Simulation summary

compound & case & functional & highest harmonic wavenumber [cm-1] \\
\hline
[TaO(C$_6$H$_5$O$_3$)(OH)$_3$]⁻ in aqueous solution & distorted octahedral, singlet, ligand bound by 1 carbonyl O and 1 phenolic O; ligand, in any protonation state: maltolate & B3LYP-D4/C-PCM with no outer waters & 3822 \\
aqueous [SnCl$_2$(H$_2$O)] complex & trigonal pyramidal, singlet & B3LYP-D4/C-PCM with no outer waters & 3794 \\
[Ti(C$_4$H$_3$O$_5$)(OH)$_3$]²⁻ dissolved in water & distorted octahedral, singlet, ligand bound by 1 alcohol O and 2 carboxyl O; ligand, in any protonation state: L-malate & B3LYP-D4/C-PCM with no outer waters & 3817 \\